{"compound": "ZnAl10O16", "space_group": "R3m", "system": "temperature: 300", "method": "Boltzmann equation in PET-MAD, on a structure that the potential relaxed and DFT didn't", "κ_C/(κ_P + κ_C) at room temperature (phonon BTE, ML potential) [%]": 3.78, "4-phonon scattering normalised by total scattering for heat-transporting modes at room temperature (phonon Boltzmann equation, MLFF) [%]": 2.4, "phonon MFP at 50% of cumulative κ_L at room temperature from the Boltzmann transport equation with an MLIP [nm]": 107.9, "κ_ph(300 K) along a from Boltzmann transport with a machine-learned force field [W m⁻¹ K⁻¹]": 20.65, "κ_ph,b (300 K, MLIP + BTE) [W m⁻¹ K⁻¹]": 20.65, "c-axis phonon thermal conductivity κ_ph at room temperature (Boltzmann transport equation, MLFF) [W m⁻¹ K⁻¹]": 15.31}